Bi2Sb4Se9 [P-1] by B1WC -> calculated lowest direct band-gap energy E_dir 0.638 eV
Hf2MoWO10 [Pm], +1% biaxial strain in the (001) plane by HSE06@PBE -> calculated lowest direct band-gap energy E_dir 2.822 eV
BiBrCaSe2 [C2/m], biaxial ε∥ = +1.5%, (001) plane by LDA -> calculated lowest direct band-gap energy E_dir 1.534 eV
Nb2Ir2GaBi [I-42d], on the lattice of Nb2Co2GaBi by r2SCAN -> calculated lowest direct band-gap energy E_dir 0.618 eV
F6NO2Sb [Cmmm] by r2SCAN50 -> calculated lowest direct band-gap energy E_dir 10.30 eV
C7H16F3NO3S [P-1], under 2 GPa by r2SCAN+D3(BJ) -> calculated lowest direct band-gap energy E_dir 7.106 eV
C13H11Br2N2Sb [Cm], at 2 GPa by LDA -> calculated lowest direct band-gap energy E_dir 1.979 eV
BiCsInNa [R3m] by HSE06 -> calculated lowest direct band-gap energy E_dir 0.933 eV
α-CF4 [C2/c], +1% biaxial strain in the (001) plane by HSE06+D3 -> calculated lowest direct band-gap energy E_dir 11.82 eV, energy difference ΔE with respect to the unstrained lattice -0.134 meV/atom, mean in-plane stress (negative in compression) 0.137 GPa
Se2Si [Ibam], uniaxially strained by -0.75% along [100] by HSE06+D3 -> calculated lowest direct band-gap energy E_dir 3.246 eV, mh* (harmonic average over directions) 1.431 m_e
Cd2HgMg3Se6 [P3m1] by HSE06 -> calculated lowest direct band-gap energy E_dir 1.614 eV
O3S [P-421c], under 1 GPa by LC-ωPBE -> calculated lowest direct band-gap energy E_dir 13.53 eV
ZnMn2SnO6 [R3], no spin by HSE06 -> calculated lowest direct band-gap energy E_dir 1.632 eV
ordered Hf0.75Ti0.25O2 [Cmmm] by HSE06 -> calculated lowest direct band-gap energy E_dir 3.276 eV
Cs4CuRbSb2 [R-3m] by B3LYP -> calculated lowest direct band-gap energy E_dir 1.915 eV
Ca2HfO6Ti [I4/m] by evGW0@PBEsol -> calculated lowest direct band-gap energy E_dir 5.374 eV
Cd2Cu4GeS8Si [Amm2], same cell size and shape as Cu4Zn2SiGeS8 by HSE12s -> calculated lowest direct band-gap energy E_dir 2.453 eV
Pb3HgSSe3 [Pm], on the lattice of Cd3HgSSe3 by LDA -> calculated lowest direct band-gap energy E_dir 0.226 eV
AsCaZn [C2/m] by SCAN -> calculated lowest direct band-gap energy E_dir 1.010 eV
C14H16Ag2N6O8 [P-1], under 4 GPa by LDA -> calculated lowest direct band-gap energy E_dir 2.376 eV
HInNaSb [P63mc] by PBEsol -> calculated lowest direct band-gap energy E_dir 0.833 eV
GeInP [P3m1], biaxial ε∥ = -1.5%, (0001) plane by B1WC -> calculated lowest direct band-gap energy E_dir 0.951 eV
C4H6I2N2Zn [Cmcm], at 1 GPa by LDA -> calculated lowest direct band-gap energy E_dir 3.594 eV
MgPb4SSe4 [I4/m], under 3 GPa by AM05 -> calculated lowest direct band-gap energy E_dir 0.887 eV